Simulation summary

[r2SCAN+rVV10] bare Si(100), with buckled dimers (p(2×2)), surface Si atom (bonded to 3 Si, and to Zr of the adsorbate; 0.2 Å below the adsorbate-free surface's top heavy atom; one of 2 alike) beside reacted ZrCl4 (split into Cl2Zr (on Si) and 2 × Cl (on Si)), coverage 0.85 per nm² (remark: other products may be lower): shortest bond length Si-Si = 2.37 Å, longest bond length Si-Si = 2.43 Å, bond length Si-Zr (to the adsorbate) = 2.66 Å
[harmonic transition-state theory on RPBE//rev-vdW-DF2] the reaction CH* → C* + H* on Ru(0001): log10 of the forward rate constant in s⁻¹ (200 °C) = 4.7, log10 of the forward rate constant in s⁻¹ (300 °C) = 6.2, log10 of the forward rate constant in s⁻¹ (400 °C) = 7.2, log10 of the backward rate constant in s⁻¹ (300 °C, per site at unit coverages) = 6.6
[HSE06 hybrid DFT] an O vacancy near the interface of amorphous SiO2 on β-Ga2O3(-201), 1.4 Å into the amorphous SiO2 from interface 1, at a site bonded to 2 Si (remark: one site in one model; a metastable level; not converged with the cell's size; this method missed its lab check): transition level above valence band of β-Ga2O3 (+2/+1) = 4.03 eV, transition level below conduction band of β-Ga2O3 (+2/+1) = 0.16 eV, transition level above valence band of amorphous SiO2 (+2/+1) = 4.86 eV, transition level below conduction band of amorphous SiO2 (+2/+1) = 2.62 eV
[r2SCAN+rVV10] polar o-phase (Pca21) Hf₀.₅Zr₀.₅O₂ (111) film with 5 layers of metal ions and vacuum on both sides, polarization along the c axis, alternating Hf/Zr layers, NH₂⁻ added to the positive side and H⁺ to the negative side, 1 of each per 45 Å² surface cell (remark: not checked against measurements): mean bond length of NH2 bound to 2 cations (at the polarization's positive face) = 2.32 Å, mean Bader charge of NH2 bound to 2 cations (at the polarization's positive face) = -0.61 e, mean bond length of O bound to 2 cations (at the polarization's positive face) = 2.02 Å, mean Bader charge of O bound to 2 cations (at the polarization's positive face) = -1.27 e, mean bond length of O bound to 3 cations (at the polarization's positive face) = 2.18 Å, mean Bader charge of O bound to 3 cations (at the polarization's positive face) = -1.33 e
[r2SCAN + T-matrix and Boltzmann transport] C in Fd-3m, I on C's site, charge +1, no free-carrier scattering, 1e20 defects/cm³ (remark: this method missed its lab check on dopants that give free carriers): lattice thermal conductivity at 300 K (with only the defect's mass change) = 520 W/(m K), lattice thermal conductivity at 300 K (with only the defect's force-constant change) = 493 W/(m K)
[RPBE] NiSi2 in Fm-3m, vacancy of Ni (remark: not checked against measurements): isotropic principal value of the elastic dipole (positive if it expands the crystal) = -5.6 eV
[ωB97M-V//ωB97X-D3(BJ)] gaseous COCl2, name: carbonyl chloride: change in the cation's energy on relaxing from the neutral's geometry = -0.35 eV
[rev-vdW-DF2//r2SCAN+rVV10] methylated amorphous SiO2 (a model of SiOCH), with 2.8 Si-CH3 and 1.4 OH per nm², reaction C-H* + RuO4 → C-(RuO4·H)* at a full inhibitor layer of bis(dimethylamino)dimethylsilane (bound by SiMe2(NMe2)2 + H* → SiC4H12N* + C2H7N; 0.7 per nm²), 1.45 nm² cell (remark: not checked against measurements; one patch of a glass that a learned potential made; the slab may have a lower form): transition-state energy (relative to the separated reactants) = 0.89 eV, activation barrier (from the adsorbed state) = 1.29 eV, shift of the transition-state energy by the inhibitor (inhibited less uninhibited surface, each at its best site) = 0.06 eV, reaction energy (from the separated reactants to the adsorbed products) = -0.65 eV